Simulation summary

1. face-centered cubic actinium: r²SCAN elastic constant (C11) 29.7 GPa, elastic constant (C12) 18.4 GPa, elastic constant (C44) 16.6 GPa
2. Ca2HfSe4 (space group Pbam): r²SCAN+rVV10 elastic constant (C11) 90.5 GPa, elastic constant (C12) 45.9 GPa, elastic constant (C13) 31.8 GPa, elastic constant (C22) 70.5 GPa, elastic constant (C23) 40.1 GPa, elastic constant (C33) 107 GPa
3. Mo8Nb2V (space group P1): r²SCAN elastic constant (C11) 352 GPa, elastic constant (C12) 194 GPa, elastic constant (C13) 192 GPa, elastic constant (C22) 382 GPa, elastic constant (C23) 170 GPa, elastic constant (C33) 380 GPa
4. FeNiPt2 (space group Pmmm): r²SCAN elastic constant (C44) 123 GPa, elastic constant (C55) 62.6 GPa, elastic constant (C66) 115 GPa
5. Bi4NiPd2 (space group C2/m): r²SCAN elastic constant (C46) 13.8 GPa
6. Ca2HfP4Sc (space group P2/m): r²SCAN elastic constant (C44) 61.0 GPa, elastic constant (C55) 59.7 GPa, elastic constant (C66) 47.7 GPa, elastic constant (C15) -22.1 GPa, elastic constant (C25) 22.8 GPa, elastic constant (C35) -0.7 GPa
7. ytterbium tetraboride (space group P4/mbm): r²SCAN elastic constant (C11) 426 GPa, elastic constant (C12) 73.7 GPa, elastic constant (C13) 15.1 GPa, elastic constant (C33) 417 GPa, elastic constant (C44) 99.3 GPa, elastic constant (C66) 127 GPa
8. Sc6PdPt5 (space group Cmmm): r²SCAN elastic constant (C11) 211 GPa, elastic constant (C12) 102 GPa, elastic constant (C13) 124 GPa, elastic constant (C22) 200 GPa, elastic constant (C23) 123 GPa, elastic constant (C33) 189 GPa
9. AsSnY2 (space group Cmcm): r²SCAN+rVV10 elastic constant (C44) 29.8 GPa, elastic constant (C55) 80.7 GPa, elastic constant (C66) 40.7 GPa
10. FO4PW (space group C2/c): r²SCAN+U elastic constant (C11) 101 GPa, elastic constant (C12) 82.9 GPa, elastic constant (C13) 40.6 GPa, elastic constant (C22) 109 GPa, elastic constant (C23) 25.8 GPa, elastic constant (C33) 87.3 GPa
11. AlCu3Pd4 (space group I4/mmm): r²SCAN elastic constant (C11) 288 GPa, elastic constant (C12) 83.7 GPa, elastic constant (C13) 156 GPa, elastic constant (C33) 215 GPa, elastic constant (C44) 98.4 GPa, elastic constant (C66) 15.4 GPa
12. potassium manganese chloride (space group Pm-3m): r²SCAN+U elastic constant (C11) 66.0 GPa, elastic constant (C12) 21.3 GPa, elastic constant (C44) 16.5 GPa
13. LaYNi2P2 (space group P-3m1): r²SCAN elastic constant (C11) 218 GPa, elastic constant (C12) 94.1 GPa, elastic constant (C13) 84.5 GPa, elastic constant (C33) 160 GPa, elastic constant (C44) 62.0 GPa, elastic constant (C14) 5.2 GPa
14. C10H12Br4N2Pb (space group C2/m): r²SCAN+rVV10 elastic constant (C11) 30.6 GPa, elastic constant (C12) 13.6 GPa, elastic constant (C13) 18.6 GPa, elastic constant (C22) 28.5 GPa, elastic constant (C23) 12.2 GPa, elastic constant (C33) 36.9 GPa
15. HfSe4Te (space group P2/m): r²SCAN+rVV10 elastic constant (C46) -5.5 GPa
16. cubic perovskite cesium lead fluoride: r²SCAN elastic constant (C11) 95.6 GPa, elastic constant (C12) 21.1 GPa, elastic constant (C44) 10.5 GPa
17. AgAlSe4Sn (space group I-4): r²SCAN+rVV10 elastic constant (C16) 0.5 GPa
18. RbCrUO6(NO3) (space group P21/c): r²SCAN elastic constant (C46) 2.5 GPa
19. Sr2YWO6 (space group P21/c): r²SCAN+U elastic constant (C46) 7.3 GPa
20. Ti2S (space group Pnnm): r²SCAN elastic constant (C11) 291 GPa, elastic constant (C12) 84.4 GPa, elastic constant (C13) 93.7 GPa, elastic constant (C22) 270 GPa, elastic constant (C23) 113 GPa, elastic constant (C33) 268 GPa
21. CsBiNb2O7 (space group Pmc21): r²SCAN elastic constant (C44) 67.6 GPa, elastic constant (C55) 29.6 GPa, elastic constant (C66) 31.1 GPa
22. Al6Ni5Pt (space group Cmmm): r²SCAN elastic constant (C44) 125 GPa, elastic constant (C55) 126 GPa, elastic constant (C66) 37.6 GPa
23. C10H22 (space group P-1): r²SCAN+rVV10 elastic constant (C45) -0.4 GPa, elastic constant (C46) 0.4 GPa, elastic constant (C56) 0.3 GPa
24. Li3YI6 (space group C2): r²SCAN+rVV10 elastic constant (C46) -1.0 GPa
25. CaMoSbO6 (space group C2/c): r²SCAN+U elastic constant (C46) 14.1 GPa
26. Ca6Cu2Sn7 (space group C2/m): r²SCAN elastic constant (C44) 35.0 GPa, elastic constant (C55) 34.8 GPa, elastic constant (C66) 27.4 GPa, elastic constant (C15) 2.9 GPa, elastic constant (C25) -2.9 GPa, elastic constant (C35) 1.2 GPa
27. TiAlB4 (space group Immm): r²SCAN elastic constant (C11) 615 GPa, elastic constant (C12) 105 GPa, elastic constant (C13) 50.4 GPa, elastic constant (C22) 601 GPa, elastic constant (C23) 85.9 GPa, elastic constant (C33) 382 GPa
28. BiGeLa3 (space group Cmcm): r²SCAN+rVV10 elastic constant (C44) 26.0 GPa, elastic constant (C55) 32.0 GPa, elastic constant (C66) 36.9 GPa
29. Ag3SF (space group C2/m): r²SCAN elastic constant (C44) 7.9 GPa, elastic constant (C55) 17.5 GPa, elastic constant (C66) 4.3 GPa, elastic constant (C15) -18.7 GPa, elastic constant (C25) -10.7 GPa, elastic constant (C35) -10.9 GPa
30. H3S2Tl (space group P-1): r²SCAN+rVV10 elastic constant (C44) 4.6 GPa, elastic constant (C55) 11.0 GPa, elastic constant (C66) 4.5 GPa, elastic constant (C14) 1.3 GPa, elastic constant (C15) -0.1 GPa, elastic constant (C16) -2.2 GPa
31. Al2InPd8 (space group C2/m): r²SCAN elastic constant (C44) 59.1 GPa, elastic constant (C55) 29.4 GPa, elastic constant (C66) 70.8 GPa, elastic constant (C15) -14.6 GPa, elastic constant (C25) 10.3 GPa, elastic constant (C35) 6.2 GPa
32. C17H16N4 (space group Pc): r²SCAN+rVV10 elastic constant (C11) 14.9 GPa, elastic constant (C12) 9.3 GPa, elastic constant (C13) 7.7 GPa, elastic constant (C22) 26.2 GPa, elastic constant (C23) 7.6 GPa, elastic constant (C33) 20.7 GPa